{"formula": "Ge3N4", "sg": "I-43d", "case": "+1.5% biaxial strain in the (111) plane", "xc": "DFT-PBEsol", "computed minimum direct energy gap [eV]": 1.572}
{"formula": "GeTa4C4Sn", "sg": "P3m1", "xc": "DFT-r2SCAN", "cell volume per atom [Å³/atom]": 15.9}
{"formula": "WGa4", "sg": "Immm", "xc": "DFT-PBEsol", "remark": "doubtful: it includes the strain energy of another functional's geometry", "ΔHf [eV per atom]": 0.23}
{"formula": "tetragonal LaYV2O6", "sg": "P4/mmm", "xc": "DFT-PBE", "calculated density [g/cc]": 6.119, "⟨dNN⟩ [Å]": 2.089, "unit-cell parameter a [Å]": 5.474, "c [Å]": 3.855, "average V-site bond length (6 nearest neighbors) [Å]": 1.933}
{"formula": "InGa2AlP4", "sg": "P-4m2", "case": "+4.5% uniaxial strain along [001], other dimensions held", "xc": "PET-OMat-S (machine-learned potential)", "strain energy [meV/atom]": 15.38, "uniaxial stress (+ tensile, − compressive) [GPa]": 4.850}
{"formula": "orthorhombic W2IrNi", "sg": "Pmmm", "xc": "PET-OMat-S (machine-learned potential)", "ΔHf [eV per atom]": -0.11}
{"formula": "HfZrTi2O8", "sg": "C222", "case": "-0.8% uniaxial strain along [001]", "xc": "DFT-PBE", "remark": "doubtful", "effective mass of electrons [m_0]": 0.75}
{"formula": "cubic Ag2O", "sg": "Fm-3m", "xc": "DFT-PBEsol", "calculated density [g/cc]": 8.526, "⟨dNN⟩ [Å]": 2.447, "unit-cell parameter a [Å]": 5.652, "average Ag-site bond length (4 nearest neighbors) [Å]": 2.447, "observed": "Ag2O (Pn-3m): density 7.143 g/cm³"}
{"formula": "SrPbBr4", "sg": "P4/nmm", "case": "at 2 GPa", "xc": "r²SCAN+D3(BJ)", "computed energy band gap [eV]": 2.75}
{"formula": "Lu2PCl2Br", "sg": "P2/m", "xc": "PBE+D3(BJ)", "remark": "doubtful", "ΔHf [eV per atom]": -1.61}
{"formula": "rhombohedral Li2TaNbO6", "sg": "R3", "xc": "GW (G0W0@PBE)", "computed energy band gap [eV]": 5.03}
{"formula": "trigonal ordered Hg0.5Mg0.5S", "sg": "P3m1", "case": "-1% [0001] uniaxial strain", "xc": "DFT-PBE", "strain energy [meV/atom]": 0.517, "uniaxial stress (+ tensile, − compressive) [GPa]": -0.636}
{"formula": "L10 NiCu", "case": "under biaxial strain of +4.5% in the (100) plane", "xc": "DFT-PBE", "remark": "doubtful", "out-of-plane strain normal to (100) [%]": -2.825}
{"formula": "trigonal Ga3Al3P2As4", "sg": "P3m1", "xc": "DFT-PBEsol", "directionally averaged hole effective mass (harmonic mean) [m_0]": 0.194}
{"formula": "NaZnHCl2", "sg": "Pmmm", "case": "at 20 GPa", "xc": "DFT (LDA)", "directionally averaged hole effective mass (harmonic mean) [m_0]": 0.904}
{"formula": "Re2S2SeTe", "sg": "P3m1", "xc": "DFT-PBE", "computed energy band gap [eV]": 0.00}
{"formula": "monoclinic Ga2Al2PSb3", "sg": "Pm", "case": "under biaxial strain of +1.5% in the (001) plane", "xc": "MACE-MPA-0+D3(BJ) (machine-learned potential)", "frequency of the lowest Γ-point optical mode (negative values denote imaginary frequencies) [cm⁻¹]": 51.63}
{"formula": "PbI2", "case": "sheet", "xc": "PBE0@PBE", "electron affinity χ [eV]": 3.21}
{"formula": "defect chalcopyrite CdAl2Te4", "sg": "I-4", "case": "-2% [100] uniaxial strain", "xc": "GLLB-SC", "computed minimum direct energy gap [eV]": 2.720}
{"formula": "ScInN2", "sg": "I41/amd", "xc": "DFT-PBEsol", "directionally averaged hole effective mass (harmonic mean) [m_0]": 0.545}
{"formula": "Li4Sr", "sg": "P63/mmc", "case": "+1.2% uniaxial strain along [0001]", "xc": "PET-OMat-S (machine-learned potential)", "cell volume per atom [Å³/atom]": 27.5}
{"formula": "ordered WTe0.75S1.25", "case": "sheet, in-plane εxx = εyy = -1.5%", "xc": "SCAN", "remark": "doubtful", "work function [eV]": 5.09}
{"formula": "rhombohedral Pt2Ni5", "sg": "R-3m", "case": "(11-20)-layered antiferromagnetic order", "xc": "DFT-PBEsol", "calculated density [g/cc]": 13.54, "⟨dNN⟩ [Å]": 2.468}
{"formula": "trigonal Te", "sg": "P3121", "case": "+2% biaxial strain in the (0001) plane", "xc": "PBE+D3(BJ)", "frequency of the lowest Γ-point optical mode (negative values denote imaginary frequencies) [cm⁻¹]": 82.79}
{"formula": "orthorhombic ordered Sn0.5Ge0.5O2", "sg": "Cmmm", "xc": "DFT-PBEsol", "calculated density [g/cc]": 6.546, "⟨dNN⟩ [Å]": 1.929, "unit-cell parameter a [Å]": 6.451, "b-axis length [Å]": 6.563, "c [Å]": 3.060, "average Sn-site bond length (6 nearest neighbors) [Å]": 2.050}
{"formula": "hexagonal In2GaAlS6", "sg": "P-6m2", "xc": "HSE06@PBE", "computed minimum direct energy gap [eV]": 1.316}
{"formula": "trigonal CoNiCuAl3", "sg": "P3m1", "xc": "TPSS", "D(E) averaged from about 0.2 eV below to about 0.2 eV above EF [states/eV per atom]": 0.402}
{"formula": "monoclinic MoCrO6", "sg": "Pm", "xc": "PBE+D3(BJ)", "remark": "without LO-TO splitting", "top zone-centre optical mode [cm⁻¹]": 1027}
{"formula": "hcp Cu", "case": "under biaxial strain of +1% in the (11-20) plane", "xc": "GFN1-xTB (tight binding)", "remark": "without LO-TO splitting", "top zone-centre optical mode [cm⁻¹]": 137}
{"formula": "hexagonal VCo6Ge3Si3", "sg": "P6mm", "xc": "DFT-PBE", "net spin moment [μB/atom]": 0.05}
{"formula": "Ta10Ge3Si3", "sg": "Fmm2", "xc": "PET-OMat-S (machine-learned potential)", "cell volume per atom [Å³/atom]": 16.4}
{"formula": "orthorhombic ordered Mg0.5Cd0.5F2", "sg": "Cmmm", "case": "under biaxial strain of -0.5% in the (001) plane", "xc": "HSE06@PBE", "computed energy band gap [eV]": 6.25}